Calculated properties

Q: What does HSE give for ordered Ba₀.₂₅Sr₀.₇₅Cl₂ [Pm3̄m, #221]?
A: The computed band gap is 6.55 eV.

Q: What does GGA-PBE give for the (100) surface of GaNO4 [I-4] (4.5 Å film)?
A: The ionization energy is 7.46 eV.

Task: estimate the PET-OMat-S (machine-learned potential) result for Al₂Ag₃Ni₃ [Pmm2, #25].
Answer: bulk modulus 131 GPa

Task: estimate the PW91 result for the (001) facet of rock-salt zinc oxide (slab thickness = 6.4 Å).
Answer: computed band gap 0.80 eV
Measurements on bulk ZnO (phase not stated) find a band gap of 3.4 eV (Zn-excess phosphor).

Q: What does GGA-PBEsol give for CdPbTe₂ [R3̄m, #166]?
A: The lattice constant a is 4.407 Å and the lattice constant c is 21.19 Å.

Task: estimate the SevenNet-0 (machine-learned potential) result for the (112̄0) facet of AuPtBa₂As₂ [P6̄m2, #187] (slab thickness = 4.5 Å).
Answer: surface energy 0.50 J/m2

Q: What does GGA-PBEsol give for a carbon-for-nitrogen substitution (CN) in Ba₃NBi [Pm3̄m, #221] (25% C-doped) (remark: doubtful: the moment doesn't fit the electron count, so bands are partly filled on this k-mesh)?
A: The net spin moment of the cell is 0.853 μB and the largest spin moment on one atom is 0.423 μB.

Task: estimate the MACE-MPA-0 (machine-learned potential) result for Al₂In₃P₃As₂ [R3m, #160].
Answer: bulk modulus 70 GPa

Q: What does GGA-PBEsol give for a germanium-for-arsenic substitution (GeAs) in Pd₂SrAs₂ [I4/mmm, #139] (site fraction 1/10)?
A: The density of states within about 0.4 eV of the Fermi level is 0.442 states/eV per atom.

Task: estimate the DFT-LDA result for a sheet of vulcanite (CuTe) [Pmmn] (3 layers).
Answer: work function 4.60 eV

Q: What does GGA-PBE give for an arsenic-for-antimony substitution (AsSb) in inverse perovskite Sr₃NSb (site fraction 1/7)?
A: The lattice constant a is 5.202 Å, the mean distance from the doped site to its 12 nearest neighbours is 3.649 Å and the change in volume per atom is -0.744 %.

Task: estimate the HSE06@PBE result for a two-dimensional structure of Mo₂WS₃Se₃ [Cm, #8] (2-layer) (remark: doubtful).
Answer: electron affinity 3.82 eV